With DFT-HSE06, we obtain for the orthorhombic V₅Ni(010) surface (space group #65) (12.0-Å-thick slab) (remark: doubtful: it includes the strain energy of another functional's geometry) a surface energy σ of 3.2 J/m^2.
Calculations on tetragonal HfTiGe₂Se₈ (space group #82) with PET-MAD-S 1.6 (machine-learned potential) yield a Voigt–Reuss–Hill shear modulus of 27.01 GPa, an E_VRH of 73.05 GPa, a largest normal-mode wavenumber at the simulation cell's Brillouin-zone center of 254.6 cm-1, a ΔE_mix vs. I41/a HfGeSe₄ and I41/a TiGeSe₄ of 3.228 meV atom⁻¹, a Poisson's ratio (Hill) of 0.352 and a longitudinal wave velocity of the polycrystalline aggregate of 4.352 km s⁻¹.
Calculations on tetragonal In₈Se (space group #139) with DFT-PBEsol (remark: doubtful: the cell is unstable against strain in DFT) yield a single-crystal elastic constant C11 of 29.64 GPa, a single-crystal elastic constant C12 of 42.23 GPa, a single-crystal elastic constant C13 of 49.99 GPa, a single-crystal elastic constant C33 of 29.73 GPa and a single-crystal elastic constant C44 of 7.57 GPa.
With PET-OMat-S (machine-learned potential), we obtain for tetragonal TiAgAl₂ (space group #99) a single-crystal elastic constant C11 of 145.2 GPa, a single-crystal elastic constant C12 of 62.98 GPa, a single-crystal elastic constant C13 of 101.8 GPa, a single-crystal elastic constant C33 of 86.25 GPa and a single-crystal elastic constant C44 of 67.78 GPa.
With HISS, we obtain for neutral V_{Mn} in trigonal Rb₂NaMnH₆ (space group #164) (supercell size: 60 atoms) a calculated ε(lowest unoccupied) − ε(highest occupied) of 2.351 eV and a total spin moment per cell of 13 μ_B.
Calculations on the (100) surface of YCu2Si2 (space group I4/mmm) (7.9 Å film) with DFT-PBEsol yield a density of states within about 0.2 eV of the Fermi energy of 0.444 states/eV per atom.
Calculations on Bi_{V} in tetragonal ZnV₂O₄ (1 of 8 replaced) with DFT-PBEsol yield a lattice constant c of 8.487 Å, an average bond length at the dopant site (6 nearest neighbors) of 2.288 Å and a per-atom volume change ΔV/V0 of 4.522 %.
Calculations on hexagonal Nb₂V₃Fe (space group #194) with r2SCAN+rVV10 yield a density of states within about 0.4 eV of the Fermi energy of 0.936 states/eV per atom.